DFT results

DFT-r2SCAN gives substitutional Pd on the Al site (Pd_Al) in α-Al2O3 [R-3c] (charge +1, atom: O with 3 Al at 1.86 to 1.98 Å and 1 Pd at 1.98 Å, 2.0 Å from the defect) a ground-state partial charge on oxygen from Bader analysis of -1.38 e and an O Bader charge variation ΔQ with respect to the perfect lattice of 0.29 e. transition-state theory on r2SCAN+rVV10 predicts that the reaction AsH3 → AsH2* + H* on p(2×2) asymmetric-dimer structure of clean Si(100) (1.18 nm² cell, gas at 10 Pa) (remark: this method missed its lab check on sticking probabilities; a by-product's leaving isn't counted; a lower path may exist) has a log10(net TOF / s⁻¹) at 150 °C, without competing reactions of 4.5, a log10(net TOF / s⁻¹) at 250 °C, without competing reactions of 4.4, a log10(net TOF / s⁻¹) at 350 °C, without competing reactions of 4.4 and a log10(net TOF / s⁻¹) at 450 °C, without competing reactions of 4.1. dielectric-dependent range-separated hybrid r2SCAN gives intralayer Mo interstitial in free-standing monolayer 2H-MoTe2 (remark: a charge is only barely stable) a stable charge state at midgap Fermi level of 0.00 e, an upper end of the range of stable charges of 2 e and a lowest accessible stable charge state q of -1 e. r2SCAN-D4//ωB97X-D3(BJ) gives the gas-phase dissociation Sb(iPr)Cl2 → SbCl2 + iPr (remark: not checked against measurements) a BDE(0 K) of 2.03 eV. scalar-relativistic r2SCAN gives a two-atom system of uncharged Sc and Fe in free space (lowest electronic state found, spin-unrestricted) a spin-squared expectation value ⟨S²⟩ at 1.1 Å of 0.75, a spin-squared expectation value ⟨S²⟩ at 1.2 Å of 0.75, a spin-squared expectation value ⟨S²⟩ at 1.3 Å of 0.75, a spin-squared expectation value ⟨S²⟩ at 1.4 Å of 0.75, a spin-squared expectation value ⟨S²⟩ at 1.5 Å of 0.76 and a spin-squared expectation value ⟨S²⟩ at 1.6 Å of 1.01. DFT-r2SCAN gives a Zn atom (bonded to 4 O; 3.81 Å from the defect) at an O vacancy holding one H (charge -1; as H on metal; the missing O was bonded to 1 In, 1 Ga and 1 Zn; nearest metals In at 1.5 Å, Ga at 1.6 Å, Ga at 2.6 Å, Ga at 3.5 Å and Ga at 3.6 Å) in amorphous InGaZnO4 (remark: not checked against measurements; a learned potential made the glass; the structure isn't a minimum in HSE06; metals trap two of the electrons, and in HSE06 such forms are almost never as stable as charge +1; without the cell's charged background, about 0.2 eV higher per unit of positive charge; with the core hole its sign may differ) an initial-state chemical shift of the Zn 1s binding energy from its mean in the defect-free film of -0.39 eV and an initial-state contribution to the Zn 1s binding energy shift, referenced to the same atom with no defect present of -0.23 eV. DFT-r2SCAN predicts that B in an interstitial position (B_i) in zinc-blende SiGe (an ordered alloy, net spin 0 μB at charge +1 and 1 μB at charge 0, in a metastable form at charge +1) (remark: one charge is never the lowest (negative U); such energies were too low in their lab check) has a vertical emission energy for radiative capture of an electron by the defect in charge state +1 of 0.32 eV, a vertical photoionisation energy for electron release from charge state 0 of 0.60 eV, a vertical emission energy for radiative hole capture at charge state 0 of 0.17 eV and a vertical photoionisation energy for hole release from charge state +1 of 0.46 eV. CCSD(T)//ωB97X-D3(BJ) predicts that gaseous AlFI (name: fluoroiodoaluminium) has an adiabatic ionisation energy of 7.73 eV. r2SCAN+rVV10 gives La/Ta co-substituted rutile TiO2 (1 La and 1 Ta per 8 f.u., each replacing one Ti) (lowest arrangement found, stress-free, space group P1, the ideal rutile cell's axes a ≤ b) (remark: not checked against measurements; the rutile cell is partly reconstructed; the cell is polar, so this may be a frozen ferroelectric's response; undoped rutile TiO2 comes out much too soft; includes local shifts around the defects) an ionic polarization P_ion (nominal charges) of 19.0 μC/cm². DFT-HSE06 gives the vacancy–F complex (V_Sn–F_O) in rutile SnO2 (in its lowest form at each charge) (remark: the supercell may bias an open shell's anisotropy; not checked against measurements) a defect level E(-2/-3) − E_v, hydrostatic strain with ΔV/V₀ = -1.5% of 2.161 eV, a defect level E(-2/-3) − E_v, hydrostatic strain with ΔV/V₀ = +1.5% of 2.117 eV, an ε(-2/-3) − E_VBM at -2% biaxial (001) strain of 2.154 eV, an ε(-2/-3) − E_VBM at +2% biaxial (001) strain of 2.133 eV, a Fermi level above E_V at which the stable charge state changes between -2 and -3, for the lowest-energy defect orientation at -1% strain under uniaxial stress along [100] of 2.153 eV and a Fermi level above E_V at which the stable charge state changes between -2 and -3, for the lowest-energy defect orientation at +1% strain under uniaxial stress along [100] of 2.148 eV. DFT-HSE06 predicts that ScCoB4 [Pbam] (r2SCAN structure, axes c < a < b) has an average Fermi velocity of 4.05 ×10⁵ m/s. DFT-HSE06 gives the N_O defect in a-In-Ga-Zn-O with a cation ratio of In:Ga:Zn = 4:1:1 (at an O site originally bonded to Ga at 2.00 Å, Zn at 2.07 Å, In at 2.27 Å, In at 2.30 Å) (remark: a learned potential made the glass; not checked against measurements, and a related check on crystals missed; one site in one model) an O-vacancy filling reaction energy vs. ½N2 (q_empty = +2, q_filled = -1, E_F at CBM, favorable below zero) of 2.39 eV.